Simulation summary

chalcopyrite MgSiP2 in I-42d | r²SCAN | field gradient Vzz (P): -6.60 ×10²¹ V/m² | field gradient's asymmetry (P): 0.94
gallium oxychloride in #59 | r2SCAN+rVV10 | electron mass (along a): 0.32 m_e | electron mass (along b): 0.38 m_e | electron mass (along c): 0.44 m_e
Sn2IrCa in #63 | r²SCAN | field gradient Vzz (Ca): -3.42 ×10²¹ V/m² | field gradient's asymmetry (Ca): 0.88 | quadrupole coupling size (Ca): 3.37 MHz | highest NQR line (Ca): 0.663 MHz | field gradient Vzz (Sn): 15.3 ×10²¹ V/m² | field gradient's asymmetry (Sn): 0.26
K2Na2Sb2F10·3H2O in #63 | r²SCAN | electron density of states mass: 2.2 m_e | effective density of conduction states at 300 K: 8.4e+19 per cm³ | distance to the next conduction band: 0.00 eV | hole mass: 9.7 m_e | hole density of states mass: 11 m_e | effective density of valence states at 300 K: 9.7e+20 per cm³